Calculated properties

crystal  symmetry  method  remark  result
GaTa4C2P  P-6m2, no. 187  r²SCAN  -  calculated band gap with SOC 0.00 eV
Mg11Ir2  I-43m  r²SCAN  -  calculated Eg 0.00 eV
NbGe  Cmcm  r²SCAN  -  ρλ product along the least favorable axis 46.9 ×10⁻¹⁶ Ω m²
La4Pd12Zn  Im-3m  r²SCAN  -  rigidity modulus 33.6 GPa; elastic modulus 92.2 GPa; negative ratio of transverse to axial strain 0.37; crystal density 9.96 g cm⁻³; bulk modulus −V(∂P/∂V) 120 GPa; universal anisotropic index 0.07
Al4Ni3Mn  Pmmm, no. 47  r²SCAN  -  net magnetization 0.00 μ_B/atom
Y3Ru2Ge4  C2/m  r²SCAN  -  number of 4p electrons per germanium atom in filled states 2.8; centre of gravity of the occupied Ge 4p states with respect to the Fermi energy -3.11 eV
6H-perovskite Ru2CaBa3O9  -  r²SCAN  -  conduction-band effective mass 3.60 m_e
UKRb2S4  P2/m, no. 10  r2SCAN+rVV10  -  band center ε_5f − E_VBM of occupied U states -0.76 eV; number of 3p electrons per sulfur atom in filled states 4.8; band center ε_3p − E_VBM of occupied S states -1.57 eV
NpAlAcO6  P312, no. 149  r2SCAN shifted to the HSE06 gap  -  real part of the refractive index at 589 nm with the electric field perpendicular to c 2.07; n (E ∥ c, λ = 589 nm) 1.97
SnGe2Si  I-42d, no. 122  r²SCAN  -  bulk modulus −V(∂P/∂V) 68.3 GPa
Co4YCa  F-43m, no. 216  r²SCAN  -  real part ε1 of the complex permittivity for 633 nm light -9.8; Im(ε) at 633 nm 22
YScRhZn  F-43m  r²SCAN  -  minimum Sc–Rh interatomic distance 2.93 angstrom; minimum Y–Zn interatomic distance 2.93 angstrom
Fe4Ge  I4/m  r²SCAN  -  EFG Vzz (Fe) -3.69 ×10²¹ V/m²; EFG asymmetry parameter η at the Fe site 0.79; EFG Vzz (Ge) 4.13 ×10²¹ V/m²; EFG asymmetry parameter η at the Ge site 0.00; absolute value of the nuclear quadrupole coupling constant of germanium 19.6 MHz; highest nuclear quadrupole resonance frequency of germanium 3.27 MHz
Au5Ag2Pd5  C2/m, no. 12  r²SCAN  -  elastic constant C46 -0.6 GPa
Cu2Nd2O5  Pbam, no. 55  r2SCAN+U  -  total magnetic moment without the 4f contribution 0.00 μB per formula unit
Ti2S3  R-3c  r²SCAN  metallic, and in good metals electrons carry most of the heat  B/G 1.68; P-wave velocity VP 7.17 km s⁻¹; transverse acoustic velocity 4.13 km s⁻¹; average speed of sound 4.58 km s⁻¹; TD 522 K; minimum lattice thermal conductivity κ_min 1.3 W m⁻¹ K⁻¹